Calculations on an O dangling bond with three Hf back bonds close to the interface of amorphous HfO2 on monolayer WS2 (1.5 Å into the amorphous HfO2 from interface 2) with HSE06+D3(BJ) (remark: one site in one model; this method missed its lab check) yield a Fermi contact coupling of 17O at the atom carrying the most spin, charge state 0 of -56.4 MHz.
Calculations on an O atom (neighbours Ga at 1.86 Å (which has 4 O), In at 2.10 Å (5 O), In at 2.13 Å (6 O)) in In-Ga-Zn oxide (amorphous, 2:2:1 metal atomic ratio) (defect-free, quenched sample 5) with DFT-r2SCAN (remark: not checked against measurements; a learned potential made the glass) yield an initial-state O 1s core-level binding energy shift relative to the O average in the defect-free film of -0.15 eV.
Calculations on the surface reaction TiBr4* + AlI2* → AlBrI2* + TiBr3* on the Al-terminated γ-TiAl(110) surface with optB88-vdW//rev-vdW-DF2 (remark: this method puts whole depositions too far uphill) yield a surface reaction energy ΔE, each adsorbate in its own cell of 0.26 eV.
Calculations on B–O bond scission of BO* to B* + O* over the Ni/Si termination of NiSi(111) with rev-vdW-DF2 (remark: this method missed its lab check; the barrier may be too low, as DFT didn't follow the whole path) yield an activation barrier relative to the adsorbed reactant of 1.37 eV.
With DFT-r2SCAN, we obtain for a La_Mo center in Mo (space group Im-3m) a defect relaxation volume (216-site supercell) of 9.2 Å3, a shortest defect–Mo distance of 2.79 Å and a Bader net charge of the lanthanum atom forming the defect of 0.42 e.
With rev-vdW-DF2 with HSE06 band edges, we obtain for a Cu_Ti center in rutile TiO2 (space group P4_2/mnm) (with the pure elements as reservoirs) (remark: not checked against measurements) a formation energy (E_F = E_g/2) of 8.09 eV and a ground-state defect charge for E_F − E_V = E_g/2 of -2 e.
Calculations on the reaction Ga(acac)2* + F* + Sn(acac)2(g) → Ga(acac)3* + SnF(acac)(g) at a top Ga atom (originally bonded to 3 F and 2 O) on fluorinated β-Ga2O3(010), with 11.6 F per nm² (1.37 nm² cell) with ωB97M-V//r2SCAN+rVV10 (remark: not checked against measurements; a state may be metastable; crowded by its periodic images; the surface is metastable, as it has a lower form) yield a reaction energy of ligand uptake of 0.17 eV.
Calculations on gaseous InH2(OiPr)⁻ (doublet, anion of: dihydrido(isopropoxo)indium) with ωB97X-D3(BJ) yield a Hirshfeld charge on In of -0.01 e, a Hirshfeld charge on each terminal H atom bonded to the central In of -0.22 e, an isopropoxide ligand charge (Hirshfeld) of -0.54 e, a Hirshfeld spin population on the In atom of 0.76, a minimum Hirshfeld N_α − N_β for one terminal H on the central In of 0.07 and a highest spin population (Hirshfeld) on one monatomic H ligand of the In center of 0.08.
Calculations on titanium-doped Hf0.5Zr0.5O2 in the polar Pca2_1 phase, Ti on 3.12% of cation sites (stress-free, one quasi-random Zr16Hf15TiO64 cell, single domain, axis 1 the long one and 3 along the polarization as counted from fluorite) with r2SCAN+rVV10 yield a clamped-ion piezoelectric constant e33 of 0.65 C/m2, an internal-strain contribution to the piezoelectric constant e33 of -2.30 C/m2 and a clamped-ion C33 of 439 GPa.
Calculations on zb-Al0.75Sc0.25N:Si with Si on 6.25% of cation sites and compensating cation vacancies on 2.08% (stress-free, one quasi-random Al32Sc12Si3N48 cell) with DFT (LDA) (remark: not checked against measurements) yield a unit-cell parameter a of 4.449 Å.
With rev-vdW-DF2 on r2SCAN+rVV10 geometries, we obtain for the reaction Si-CH3 + HBr → Si-Br + CH4 of one molecule with one Si-CH3 bond in amorphous hydrogenated silicon carbonitride (a-SiCN:H) containing 39 at.% hydrogen (Si36N22C28H54 model) (at one 1.86 Å bond picked as typical, with the attacked Si bonded to 2 N and 2 C, and the leaving C to 3 H and 1 Si at angles of 110°, 111° and 112° to the bond) (remark: not checked against measurements; the glass is a bond-switching model) a pre-reactive complex energy relative to the separated reactants (free molecule and empty glass) of -0.28 eV.
Calculations on tricarbonyl(trimethylenemethane)ruthenium adsorbed on a full inhibitor layer of butyltrihydroxysilane (bound by Si(nBu)(OH)3 → SiC4H11O3* + ½ H2; 5.6 per nm²), less one molecule per cell, on bare TiN(100) (1.78 nm² cell, gas at 10 Pa) with transition-state theory on r2SCAN+rVV10 (remark: not checked against measurements; with estimated vibrations) yield a log10 of the equilibrium fractional coverage by the intact molecule at 250 °C, ignoring reactions of -8.1.
Calculations on a free-standing (001) slab of tetragonal (P42/nmc) HfO2 with 2 cation layers (indexed on a 3.6 × 3.6 × 5.2 Å cell, with 2 × (O replaced by 2 F) on each face per 25 Å² cell) with r2SCAN+rVV10 (remark: not checked against measurements; the film left that phase as it relaxed, and what it became depends on the search) yield a cation Bader charge averaged over cation layer 1 on both sides (layer 1 = outermost) of 2.77 e.
Calculations on the reaction [C2H3O2]* + TiCl4 → Cl* + [C2H3O2]TiCl3* at a full inhibitor layer of acetic acid (bound by AcOH → C2H3O2* + ½ H2; 7.6 per nm²) on clean (0001) facet of Ru (1.57 nm² cell, gas at 10 Pa) with transition-state theory on optB88-vdW//r2SCAN+rVV10 (remark: not checked against measurements; a chelated product may be lower; a product has no bond to the surface, and might desorb; the adsorbed precursor is ionized, so this holds only at about one per cell; with estimated vibrations) yield a log10 of the net rate per site in s⁻¹ at 150 °C, ignoring competing reactions of -15.8, a log10 of the net rate per site in s⁻¹ at 250 °C, ignoring competing reactions of -12.9 and a log10 of the net rate per site in s⁻¹ at 350 °C, ignoring competing reactions of -10.9.
With LAK ΔSCF on r2SCAN geometries, we obtain for a Zn atom (with a share of the trapped electrons; neighbours O at 2.00, 2.00 and 2.18 Å; nearest metal Zn at 2.41 Å; 2.6 Å from the defect) at interstitial H (charge -1; as a hydroxyl; nearest metals Zn at 2.5 Å, Zn at 2.5 Å, Zn at 2.6 Å, Zn at 2.6 Å and Zn at 3.1 Å) in amorphous Ga-Zn mixed oxide with a molar Ga-to-Zn ratio of 1:5 (remark: not checked against measurements; a learned potential made the glass; metals trap two of the electrons, and in HSE06 such forms are almost never as stable as charge +1; includes a lasting rearrangement of the glass; without the cell's charged background, about 0.2 eV higher per unit of positive charge) a Zn 2p core-level shift (CLS) from the mean Zn binding energy in the pristine film of -0.33 eV.
With harmonic transition-state theory on RPBE//rev-vdW-DF2, we obtain for the surface reaction cyclo[C(CH2CH3)(SiCl3)CHCHCHCH]* → cyclo[C(CH2CH3)(SiCl2)CHCHCHCH]* + Cl* over the Si-terminated (111) plane of NiSi2 (remark: the reactant is unbound in this method, so this means little) a log10(k_f/s⁻¹) at 200 °C of -1.3, a log10(k_f/s⁻¹) at 300 °C of 1.3 and a log10(k_f/s⁻¹) at 400 °C of 3.1.
Calculations on cyclic CCCH2CHCCCHCH2 adsorbed on the Ir(211) surface with r2SCAN+rVV10//rev-vdW-DF2 (remark: the same calculation in rev-vdW-DF2 missed its lab check) yield a formation energy relative to CH4(g) and H2(g) of 8.03 eV.
Calculations on a C atom (in C3H11HfO6Ti; bonded to 3 H and O; one of 3 alike) of the adsorbed product of the step Hf-O-H* + Ti(OMe)4 → Hf-O-Ti(OMe)3* + MeOH (earlier: HfCl4 binds at O-H and loses Cl as HCl, then H2O replaces the grafted group's Cl with OH, releasing HCl (three times)) on α-cristobalite SiO2(101) with 4.9 single silanols per nm² (coverage 0.61 per nm²) with r2SCAN ΔSCF on r2SCAN+rVV10 geometries (remark: its lab check passed, but had no case like this; the product may have lower forms) yield a C 1s binding energy (referenced to the vacuum level of the adsorbate-free surface, calibrated to one measured line) of 292.58 eV.
Calculations on the gas-phase reaction MoCl5(SMe2) → MoCl5 + Me2S with a collision-limit estimate on CCSD(T)//PBE0-D3(BJ) (remark: not checked against measurements) yield a log10 of the upper limit to the high-pressure-limit rate constant (s⁻¹) at 200 °C of 9.1, a log10 of the upper limit to the high-pressure-limit rate constant (s⁻¹) at 300 °C of 10.7 and a log10 of the upper limit to the high-pressure-limit rate constant (s⁻¹) at 400 °C of 11.8.
With HSE06 (relaxed in HSE06), we obtain for an O vacancy in amorphous In-Ga-Zn oxide (In:Ga:Zn = 5:1:3) (168-atom sample no. 2) (remark: a learned potential made the glass; not checked against measurements; the highest saddle's energy is only estimated; corrected for the glass's own relaxation) a percolation threshold energy for long-range hopping above the most stable site, charge state +2 of 1.29 eV.
Calculations on the reaction ScCp2Cl* + AlCl2* → ScCp2* + AlCl3* on Al/Sc-terminated Al3Sc(111) with optB88-vdW//rev-vdW-DF2 (remark: this method puts whole depositions too far uphill) yield a surface reaction energy ΔE, each adsorbate in its own cell of 0.32 eV.
With DFT-PBEsol, we obtain for a 6-atom Sn cluster on bare tetragonal W2N(001), of the β-Mo2N type (lowest flat-lying form) (remark: the surface is metastable, as it has a lower form) a shortest Sn-Sn distance in the cluster of 3.28 Å, a shortest distance to a surface N atom of 2.49 Å, a sum of the Bader charges of the cluster atoms of 0.24 e, a net spin magnetisation of the cluster by Hirshfeld partitioning of 0.0 Bohr magnetons and a binding energy of the cluster to the surface, relative to the free cluster in the same frozen geometry (positive if bound) of 17.96 eV.
Calculations on Ni2Al3(11-21) surface (space group P-3m1) (outer planes as cut: Al/Al/Ni/Al at depths of 0.0/0.6/0.9/1.2 Å, axes: 4.0 × 4.0 × 4.9 Å) with r2SCAN+rVV10//rev-vdW-DF2 (remark: not checked against measurements) yield a workfunction of 4.3 eV.
Calculations on a Si dangling bond (backed by two Si and one O) near the interface of HfO2 on Si(001) (0.4 Å into the Si from interface 1, the upper (001) face of Si against HfO2, total charge +1, reaction: Si-H + H on an anion → bare Si + H2) with DFT-HSE06 (remark: one path at one site in one model; a doubtful saddle; no saddle lies above both ends; more than one step, with one saddle converged; this method missed its lab check) yield a TS energy vs. isolated DB⁰ + H2(g) + h⁺ at the Si VBM of -0.19 eV.
Calculations on the gas-phase dissociative electron attachment e⁻ + Ta(SiH3)F4 → Ta(SiH3)F3 + F⁻ with PBE0-D3(BJ)//ωB97X-D3(BJ) (remark: not checked against measurements) yield a thermochemical reaction threshold ΔE(0 K) of 2.64 eV.
Calculations on Fe_i–Sn_Si in c-Si (charge +1, spin 3/2, about C2v symmetry, nucleus: Si with 4 Si at 2.33 to 2.36 Å, 4.8 Å from the atom with the most spin, mean of 2 alike) with DFT-HSE06 (remark: the isotropic part lacks core polarization) yield an isotropic hyperfine constant a(²⁹Si) of -2.06 MHz and an axial component b of the ²⁹Si hyperfine tensor (A∥ = a + 2b) of -0.56 MHz.
Calculations on a 5-layer stack of H-MoTe2 in AbA CaC AbA CaC AbA stacking (sites lettered from the bottom, anions in capitals) with r2SCAN+rVV10 (remark: not checked against measurements) yield an E_VBM(Γ) − E_vac (top side) of -5.013 eV, a fraction of the VBM state localized on layer 1 from the bottom of 4 %, a fraction of the VBM state localized on layer 2 from the bottom of 24 %, a fraction of the VBM state localized on layer 3 from the bottom of 42 %, a fraction of the VBM state localized on layer 4 from the bottom of 24 % and a fraction of the VBM state localized on layer 5 from the bottom of 4 %.
With r2SCAN+rVV10, we obtain for isolated Y adatom on an unsupported InSe monolayer (remark: such values missed their lab check) a trap level E_t − E_v (+/2+) of -0.06 eV, a trap depth E_c − E_t (+/2+) of 2.13 eV and an ε(+2/+1) − E_vac of -6.33 eV.
With r2SCAN+rVV10, we obtain for an inhibitor layer of aniline (bound by aniline → C6H6N* + H*) on clean (001) surface of C54-type TiSi2 (1.57 nm² cell, 0.6 molecules per nm²) (remark: the slab has a lower form) a fractional coverage based on van der Waals radii of 0.27, a D_max of the openings in the layer of 9.0 Å and a mean h_top of the molecules, measured from the surface of 3.7 Å.
With rev-vdW-DF2, we obtain for atomic H adsorbed on Al-terminated Al3Ti(110) (remark: this method missed its lab check) an E_form (ref. H2(g)) of -0.15 eV.
Calculations on an O atom (bonded to 3 In and 1 Zn; 2.59 Å from the defect) at an O vacancy holding one H (charge -1; as H on metal; the missing O was bonded to 3 In and 1 Ga; nearest metals In at 2.2 Å, In at 2.2 Å, Ga at 2.6 Å, In at 2.9 Å and In at 3.0 Å) in amorphous In-Ga-Zn oxide (In:Ga:Zn = 4:1:1) with LAK on r2SCAN geometries (remark: such values missed their lab check; a learned potential made the glass; metals trap two of the electrons, and in HSE06 such forms are almost never as stable as charge +1; includes a lasting rearrangement of the glass) yield a C_Q (e²qQ/h) of ¹⁷O of 3.08 MHz.
Calculations on an O atom (bonded to 2 Ga and 2 Zn; 2.70 Å from the defect) at an O vacancy holding one H (charge +1; as H on metal; the missing O was bonded to 1 In and 3 Zn; nearest metals Zn at 1.9 Å, Zn at 1.9 Å, Zn at 2.3 Å, In at 2.4 Å and Ga at 3.6 Å) in amorphous InGaZnO4 (cooled at 270 K/ps) with DFT-r2SCAN (remark: such values missed their lab check; a learned potential made the glass) yield a C_Q (e²qQ/h) of ¹⁷O of -2.57 MHz and a η (EFG) of 0.77.